{"formula": "monoclinic La4BiAs2Se", "sg": "P2/m", "xc": "r2SCAN+rVV10", "C46 [GPa]": 20.6}
{"formula": "wurtzite ZnPo", "xc": "r2SCAN+rVV10", "electron eff. mass (ab plane) [mₑ]": 0.021, "electron m* (∥ c) [mₑ]": 0.025}
{"formula": "orthorhombic SrSmCuS3", "sg": "Pnma", "xc": "r2SCAN", "C44 [GPa]": 39.9, "C55 [GPa]": 24.4, "C66 [GPa]": 35.4}
{"formula": "C10H18OS4", "sg": "P21", "xc": "r2SCAN+rVV10", "volume [Å3/atom]": 9.8}
{"formula": "rhombohedral MnIn2SnO6", "sg": "R3", "xc": "r2SCAN+U shifted to the HSE06 gap", "index of refraction at 589 nm for light polarized perpendicular to the c-axis": 2.09, "refractive index n_c at 589 nm": 2.05}
{"formula": "tetragonal Sc2MgZrC", "sg": "P4/mmm", "xc": "r2SCAN", "bulk modulus B [GPa]": 99}
{"formula": "K2BaBr6", "sg": "P-1", "xc": "r2SCAN+rVV10", "hole mass 3° off the a-axis [mₑ]": 1.6, "effective mass of holes in a direction inclined at 17° to [011] [mₑ]": 14, "effective mass of holes in a direction inclined at 7° to [01−1] [mₑ]": 42}
{"formula": "hexagonal Al5C3N", "sg": "P63/mmc", "xc": "r2SCAN", "nitrogen electric field gradient (V_zz) [×10²¹ V/m²]": -1.38, "(V_xx − V_yy)/V_zz at the N site": 0.00, "unsigned quadrupole coupling constant (QCC) of N [MHz]": 0.684, "highest ν_NQR(N) [MHz]": 0.513}
{"formula": "trigonal Rb2SnSb2Se6", "sg": "P-3", "xc": "r2SCAN+rVV10", "effective hole mass parallel to the ab plane [mₑ]": 0.84, "c-axis hole mass m_h,c [mₑ]": 9.0}
{"formula": "triclinic Li4CrW2SbO12", "sg": "P1", "xc": "r2SCAN+U", "5p-projected electron count per Sb site in the occupied bands": 1.0, "barycentre of the filled part of the Sb 5p band referenced to the valence band edge E_v [eV]": -6.30, "2p-projected electron count per O site in the occupied bands": 5.0, "barycentre of the filled part of the O 2p band referenced to the valence band edge E_v [eV]": -3.42}
{"formula": "Sc6MgIn5", "sg": "Immm", "xc": "r2SCAN", "3d-projected electron count per Sc site in the occupied bands": 1.9, "barycentre of the filled part of the Sc 3d band referenced to the Fermi energy [eV]": -1.54, "5s-projected electron count per In site in the occupied bands": 1.2, "barycentre of the filled part of the In 5s band referenced to the Fermi energy [eV]": -6.10, "5p-projected electron count per In site in the occupied bands": 2.6, "barycentre of the filled part of the In 5p band referenced to the Fermi energy [eV]": -2.53}
{"formula": "monoclinic Rb3Tb2DyTe6", "sg": "C2/m", "xc": "r2SCAN+rVV10", "5p-projected electron count per Te site in the occupied bands": 4.8, "barycentre of the filled part of the Te 5p band referenced to the valence band edge E_v [eV]": -1.69}